r²SCAN gives interstitial C in Ti5NbC4 (space group C2/m) a binding energy of one added C atom of 2.51 eV, a volume that one added C atom takes up of 1.7 Å³ and a change of the cell's net moment with one C atom added of -2.46 μB.